Computed values

- ordered Mg₀.₂Zn₀.₈Te [I4̄], temperature: 600, bands: hse06, carriers: electrons, doping: 19: AMSET without the carriers' screening of phonons (r2SCAN's bands fitted to HSE06's, with spin-orbit coupling) AMSET thermopower at n = 10¹⁹ cm⁻³ and T = 600 K -153 uV/K, AMSET-calculated power factor (PF) at 600 K, maximised over electron concentration 5.1 μW/(cm K²), peak n-type thermoelectric power factor S²σ at 600 K along the most favorable axis, from AMSET 5.1 μW/(cm K²), best-to-worst-axis S²σ ratio at 600 K from AMSET, at the electron concentration that maximizes the best-axis S²σ 1.0, peak n-type ZT at 600 K with an assumed lattice thermal conductivity 0.25
- zinc-blende GeSi [F-43m]: AMSET without the carriers' screening of phonons (r2SCAN's bands fitted to HSE06's, with spin-orbit coupling) AMSET thermopower at n = 10¹⁹ cm⁻³ and T = 600 K -411 uV/K, electron POP scattering rate at 600 K (undoped crystal) 0 per ps, relative contribution of polar optical phonons to electron scattering in the pure crystal at 600 K 0.00 %
- AlSbTeZn [R3m], temperature: 600, carriers: electrons, doping: 19: AMSET, without screening, in r2SCAN with spin-orbit coupling AMSET thermopower at n = 10¹⁹ cm⁻³ and T = 600 K -380 uV/K
- wurtzite cadmium sulfide [P6₃mc], temperature: 600, bands: hse06, carriers: electrons, doping: 19: AMSET without the carriers' screening of phonons (r2SCAN's bands fitted to HSE06's, with spin-orbit coupling) AMSET thermopower at n = 10¹⁹ cm⁻³ and T = 600 K -178 uV/K, AMSET-calculated power factor (PF) at 600 K, maximised over electron concentration 3.4 μW/(cm K²), peak n-type thermoelectric power factor S²σ at 600 K along the most favorable axis, from AMSET 3.6 μW/(cm K²), best-to-worst-axis S²σ ratio at 600 K from AMSET, at the electron concentration that maximizes the best-axis S²σ 1.1, peak n-type ZT at 600 K with an assumed lattice thermal conductivity 0.17
- antimony telluride (Sb₂Te₃) [Pnma]: AMSET without the carriers' screening of phonons (r2SCAN's bands fitted to HSE06's, with spin-orbit coupling) AMSET thermopower at n = 10¹⁹ cm⁻³ and T = 600 K -376 uV/K, electron POP scattering rate at 600 K (undoped crystal) 101.0 per ps
- Ag₂GeMgTe₄ [I4̄], temperature: 600, carriers: electrons, doping: 19: AMSET, without screening, in r2SCAN with spin-orbit coupling AMSET thermopower at n = 10¹⁹ cm⁻³ and T = 600 K -316 uV/K
- MgCd2Te3 [Imm2], temperature: 600, bands: hse06, carriers: electrons, doping: 19: AMSET without the carriers' screening of phonons (r2SCAN's bands fitted to HSE06's, with spin-orbit coupling) AMSET thermopower at n = 10¹⁹ cm⁻³ and T = 600 K -157 uV/K, AMSET-calculated power factor (PF) at 600 K, maximised over electron concentration 4.1 μW/(cm K²), peak n-type thermoelectric power factor S²σ at 600 K along the most favorable axis, from AMSET 4.2 μW/(cm K²), best-to-worst-axis S²σ ratio at 600 K from AMSET, at the electron concentration that maximizes the best-axis S²σ 1.1, peak n-type ZT at 600 K with an assumed lattice thermal conductivity 0.21
- CuGa3As2Te2 [P-4m2]: AMSET without the carriers' screening of phonons (r2SCAN's bands fitted to HSE06's, with spin-orbit coupling) AMSET thermopower at n = 10¹⁹ cm⁻³ and T = 600 K -214 uV/K, electron POP scattering rate at 600 K (undoped crystal) 14.2 per ps, relative contribution of polar optical phonons to electron scattering in the pure crystal at 600 K 86 %, σ (AMSET, ne = 10¹⁹ cm⁻³, T = 600 K) 619 S/cm
- silver cadmium aluminum sulfide AgCd₂AlS₄ [Pmn2₁], temperature: 600, bands: hse06, carriers: electrons, doping: 19: AMSET without the carriers' screening of phonons (r2SCAN's bands fitted to HSE06's, with spin-orbit coupling) AMSET thermopower at n = 10¹⁹ cm⁻³ and T = 600 K -199 uV/K, AMSET-calculated power factor (PF) at 600 K, maximised over electron concentration 3.3 μW/(cm K²), peak n-type thermoelectric power factor S²σ at 600 K along the most favorable axis, from AMSET 3.5 μW/(cm K²), best-to-worst-axis S²σ ratio at 600 K from AMSET, at the electron concentration that maximizes the best-axis S²σ 1.1, peak n-type ZT at 600 K with an assumed lattice thermal conductivity 0.17
- strontium bismuth telluride Sr₂Bi₂Te₅ [P3̄m1], temperature: 600, bands: hse06, carriers: electrons, doping: 19: AMSET without the carriers' screening of phonons (r2SCAN's bands fitted to HSE06's, without spin-orbit coupling) AMSET thermopower at n = 10¹⁹ cm⁻³ and T = 600 K -210 uV/K, AMSET-calculated power factor (PF) at 600 K, maximised over electron concentration 2.3 μW/(cm K²), peak n-type thermoelectric power factor S²σ at 600 K along the most favorable axis, from AMSET 3.1 μW/(cm K²), best-to-worst-axis S²σ ratio at 600 K from AMSET, at the electron concentration that maximizes the best-axis S²σ 5.6, peak n-type ZT at 600 K with an assumed lattice thermal conductivity 0.13
- Ag2InGaTe4 [I-4]: AMSET without the carriers' screening of phonons (r2SCAN's bands fitted to HSE06's, with spin-orbit coupling) AMSET thermopower at n = 10¹⁹ cm⁻³ and T = 600 K -121 uV/K, electron POP scattering rate at 600 K (undoped crystal) 31.6 per ps, relative contribution of polar optical phonons to electron scattering in the pure crystal at 600 K 93 %
- AlSb [F-43m]: AMSET without the carriers' screening of phonons (r2SCAN's bands fitted to HSE06's, with spin-orbit coupling) AMSET thermopower at n = 10¹⁹ cm⁻³ and T = 600 K -417 uV/K, electron POP scattering rate at 600 K (undoped crystal) 22.6 per ps
- chalcopyrite As₂BeSn [I4̄2d]: AMSET without the carriers' screening of phonons (r2SCAN's bands fitted to HSE06's, with spin-orbit coupling) AMSET thermopower at n = 10¹⁹ cm⁻³ and T = 600 K -348 uV/K, electron POP scattering rate at 600 K (undoped crystal) 29.6 per ps, relative contribution of polar optical phonons to electron scattering in the pure crystal at 600 K 93 %, σ (AMSET, ne = 10¹⁹ cm⁻³, T = 600 K) 154 S/cm
- Sb₂Se₂Te [R3̄m]: AMSET without the carriers' screening of phonons (r2SCAN's bands fitted to HSE06's, with spin-orbit coupling) AMSET thermopower at n = 10¹⁹ cm⁻³ and T = 600 K -257 uV/K, electron POP scattering rate at 600 K (undoped crystal) 66.5 per ps, relative contribution of polar optical phonons to electron scattering in the pure crystal at 600 K 90 %, σ (AMSET, ne = 10¹⁹ cm⁻³, T = 600 K) 195 S/cm
- ordered Mg₀.₂Zn₀.₈Se [I4̄], temperature: 600, bands: hse06, carriers: electrons, doping: 19: AMSET without the carriers' screening of phonons (r2SCAN's bands fitted to HSE06's, with spin-orbit coupling) AMSET thermopower at n = 10¹⁹ cm⁻³ and T = 600 K -164 uV/K, AMSET-calculated power factor (PF) at 600 K, maximised over electron concentration 3.9 μW/(cm K²), peak n-type thermoelectric power factor S²σ at 600 K along the most favorable axis, from AMSET 4.0 μW/(cm K²), best-to-worst-axis S²σ ratio at 600 K from AMSET, at the electron concentration that maximizes the best-axis S²σ 1.0, peak n-type ZT at 600 K with an assumed lattice thermal conductivity 0.20
- AsS₂Sb₂ [C2/m]: AMSET without the carriers' screening of phonons (r2SCAN's bands fitted to HSE06's, with spin-orbit coupling) AMSET thermopower at n = 10¹⁹ cm⁻³ and T = 600 K -274 uV/K, electron POP scattering rate at 600 K (undoped crystal) 121.0 per ps, relative contribution of polar optical phonons to electron scattering in the pure crystal at 600 K 89 %, σ (AMSET, ne = 10¹⁹ cm⁻³, T = 600 K) 69 S/cm
- Bi2Te2S [R-3m], temperature: 600, bands: hse06, carriers: electrons, doping: 19: AMSET without the carriers' screening of phonons (r2SCAN's bands fitted to HSE06's, without spin-orbit coupling) AMSET thermopower at n = 10¹⁹ cm⁻³ and T = 600 K -144 uV/K, AMSET-calculated power factor (PF) at 600 K, maximised over electron concentration 5.0 μW/(cm K²), peak n-type thermoelectric power factor S²σ at 600 K along the most favorable axis, from AMSET 6.5 μW/(cm K²), best-to-worst-axis S²σ ratio at 600 K from AMSET, at the electron concentration that maximizes the best-axis S²σ 2.8, peak n-type ZT at 600 K with an assumed lattice thermal conductivity 0.22
- lithium tungstate (Li₂WO₄) [Fd3̄m], temperature: 600, bands: hse06, carriers: electrons, doping: 19: AMSET without the carriers' screening of phonons (r2SCAN's bands fitted to HSE06's, with spin-orbit coupling) AMSET thermopower at n = 10¹⁹ cm⁻³ and T = 600 K -555 uV/K, AMSET-calculated power factor (PF) at 600 K, maximised over electron concentration 1.9 μW/(cm K²), peak n-type thermoelectric power factor S²σ at 600 K along the most favorable axis, from AMSET 1.9 μW/(cm K²), best-to-worst-axis S²σ ratio at 600 K from AMSET, at the electron concentration that maximizes the best-axis S²σ 1.0, peak n-type ZT at 600 K with an assumed lattice thermal conductivity 0.11
- BrNbTe₄ [C2/c]: AMSET without the carriers' screening of phonons (r2SCAN's bands fitted to HSE06's, with spin-orbit coupling) AMSET thermopower at n = 10¹⁹ cm⁻³ and T = 600 K -433 uV/K, electron POP scattering rate at 600 K (undoped crystal) 212.5 per ps, relative contribution of polar optical phonons to electron scattering in the pure crystal at 600 K 87 %
- Bi₂SeTe₂ [R3̄m]: AMSET without the carriers' screening of phonons (r2SCAN's bands fitted to HSE06's, with spin-orbit coupling) AMSET thermopower at n = 10¹⁹ cm⁻³ and T = 600 K -313 uV/K, electron POP scattering rate at 600 K (undoped crystal) 88.6 per ps, relative contribution of polar optical phonons to electron scattering in the pure crystal at 600 K 77 %, σ (AMSET, ne = 10¹⁹ cm⁻³, T = 600 K) 110 S/cm
- ordered Ge₀.₅Si₀.₅O₂ [P3₁21], temperature: 600, bands: hse06, carriers: electrons, doping: 19: AMSET without the carriers' screening of phonons (r2SCAN's bands fitted to HSE06's, with spin-orbit coupling) AMSET thermopower at n = 10¹⁹ cm⁻³ and T = 600 K -264 uV/K, AMSET-calculated power factor (PF) at 600 K, maximised over electron concentration 2.0 μW/(cm K²), peak n-type thermoelectric power factor S²σ at 600 K along the most favorable axis, from AMSET 2.1 μW/(cm K²), best-to-worst-axis S²σ ratio at 600 K from AMSET, at the electron concentration that maximizes the best-axis S²σ 1.1, peak n-type ZT at 600 K with an assumed lattice thermal conductivity 0.10
- CdInSbTe [R3m]: AMSET without the carriers' screening of phonons (r2SCAN's bands fitted to HSE06's, with spin-orbit coupling) AMSET thermopower at n = 10¹⁹ cm⁻³ and T = 600 K -82 uV/K, electron POP scattering rate at 600 K (undoped crystal) 19.0 per ps, relative contribution of polar optical phonons to electron scattering in the pure crystal at 600 K 93 %
- magnesium mercury telluride Mg₂HgTe₃ [Imm2], temperature: 600, bands: hse06, carriers: electrons, doping: 19: AMSET without the carriers' screening of phonons (r2SCAN's bands fitted to HSE06's, with spin-orbit coupling) AMSET thermopower at n = 10¹⁹ cm⁻³ and T = 600 K -171 uV/K, AMSET-calculated power factor (PF) at 600 K, maximised over electron concentration 3.1 μW/(cm K²), peak n-type thermoelectric power factor S²σ at 600 K along the most favorable axis, from AMSET 4.2 μW/(cm K²), best-to-worst-axis S²σ ratio at 600 K from AMSET, at the electron concentration that maximizes the best-axis S²σ 1.9, peak n-type ZT at 600 K with an assumed lattice thermal conductivity 0.16
- GaLiSTe [Pna2₁], temperature: 600, bands: hse06, carriers: electrons, doping: 19: AMSET without the carriers' screening of phonons (r2SCAN's bands fitted to HSE06's, with spin-orbit coupling) AMSET thermopower at n = 10¹⁹ cm⁻³ and T = 600 K -502 uV/K, AMSET-calculated power factor (PF) at 600 K, maximised over electron concentration 9.7 μW/(cm K²), peak n-type thermoelectric power factor S²σ at 600 K along the most favorable axis, from AMSET 14.4 μW/(cm K²), best-to-worst-axis S²σ ratio at 600 K from AMSET, at the electron concentration that maximizes the best-axis S²σ 2.0, peak n-type ZT at 600 K with an assumed lattice thermal conductivity 0.46
- Cu₂Se₂SiTe₂Zn [C2]: AMSET without the carriers' screening of phonons (r2SCAN's bands fitted to HSE06's, with spin-orbit coupling) AMSET thermopower at n = 10¹⁹ cm⁻³ and T = 600 K -259 uV/K, electron POP scattering rate at 600 K (undoped crystal) 33.1 per ps, relative contribution of polar optical phonons to electron scattering in the pure crystal at 600 K 87 %
- Cu2SiTe3 [Cc]: AMSET without the carriers' screening of phonons (r2SCAN's bands fitted to HSE06's, with spin-orbit coupling) AMSET thermopower at n = 10¹⁹ cm⁻³ and T = 600 K -363 uV/K, electron POP scattering rate at 600 K (undoped crystal) 21.3 per ps
- BiSbTe₃ [R3m]: AMSET without the carriers' screening of phonons (r2SCAN's bands fitted to HSE06's, with spin-orbit coupling) AMSET thermopower at n = 10¹⁹ cm⁻³ and T = 600 K -117 uV/K, electron POP scattering rate at 600 K (undoped crystal) 53.2 per ps
- CdCu₂Se₄Si [I4̄2m], temperature: 600, bands: hse06, carriers: electrons, doping: 19: AMSET without the carriers' screening of phonons (r2SCAN's bands fitted to HSE06's, with spin-orbit coupling) AMSET thermopower at n = 10¹⁹ cm⁻³ and T = 600 K -161 uV/K
- Ag₂MgSe₄Si [Pc], temperature: 600, bands: hse06, carriers: electrons, doping: 19: AMSET without the carriers' screening of phonons (r2SCAN's bands fitted to HSE06's, with spin-orbit coupling) AMSET thermopower at n = 10¹⁹ cm⁻³ and T = 600 K -185 uV/K, AMSET-calculated power factor (PF) at 600 K, maximised over electron concentration 4.2 μW/(cm K²), peak n-type thermoelectric power factor S²σ at 600 K along the most favorable axis, from AMSET 4.4 μW/(cm K²), best-to-worst-axis S²σ ratio at 600 K from AMSET, at the electron concentration that maximizes the best-axis S²σ 1.1, peak n-type ZT at 600 K with an assumed lattice thermal conductivity 0.21
- In2Te2Se [Cc], temperature: 600, bands: hse06, carriers: electrons, doping: 19: AMSET without the carriers' screening of phonons (r2SCAN's bands fitted to HSE06's, with spin-orbit coupling) AMSET thermopower at n = 10¹⁹ cm⁻³ and T = 600 K -174 uV/K, AMSET-calculated power factor (PF) at 600 K, maximised over electron concentration 5.8 μW/(cm K²), peak n-type thermoelectric power factor S²σ at 600 K along the most favorable axis, from AMSET 19.3 μW/(cm K²), best-to-worst-axis S²σ ratio at 600 K from AMSET, at the electron concentration that maximizes the best-axis S²σ 2.9, peak n-type ZT at 600 K with an assumed lattice thermal conductivity 0.21
- hafnium tin oxide HfSnO₄ [P2/c], temperature: 600, bands: hse06, carriers: electrons, doping: 19: AMSET without the carriers' screening of phonons (r2SCAN's bands fitted to HSE06's, with spin-orbit coupling) AMSET thermopower at n = 10¹⁹ cm⁻³ and T = 600 K -255 uV/K, AMSET-calculated power factor (PF) at 600 K, maximised over electron concentration 1.9 μW/(cm K²), peak n-type thermoelectric power factor S²σ at 600 K along the most favorable axis, from AMSET 2.8 μW/(cm K²), best-to-worst-axis S²σ ratio at 600 K from AMSET, at the electron concentration that maximizes the best-axis S²σ 8.3, peak n-type ZT at 600 K with an assumed lattice thermal conductivity 0.10
- barium indium antimonide BaIn₂Sb₄ [Pnma]: AMSET without the carriers' screening of phonons (r2SCAN's bands fitted to HSE06's, with spin-orbit coupling) AMSET thermopower at n = 10¹⁹ cm⁻³ and T = 600 K -312 uV/K, electron POP scattering rate at 600 K (undoped crystal) 59.3 per ps, relative contribution of polar optical phonons to electron scattering in the pure crystal at 600 K 92 %